Calculated properties

Lu1 Ni4 Sb1 (F-43m, cubic)
functional: r2SCAN
crystallographic density D_x: 10.47 g/cm^3
cohesive energy per atom: 4.57 eV/atom
total density of states (TDOS) at E_F: 1.099 per eV per atom

Ca4LaSbTe4 (I4/m)
functional: r2SCAN
ΔE_f: -1.81 eV/atom

As4 Ca1 Fe4 K1 (P4/mmm, tetragonal)
functional: r2SCAN
maximum local magnetic moment: 2.85 μ_B
μ_0M_s: 0.00 T
abs(P(E_F)): 0.0 %
min(E_non-FM) − E_FM: -162 meV per magnetic atom

In4 Li3 Pd4 (Pm, monoclinic)
functional: r²SCAN+rVV10
energy relative to the most stable decomposition products: 31 meV/atom
total density of states (TDOS) at E_F: 0.36 per eV per atom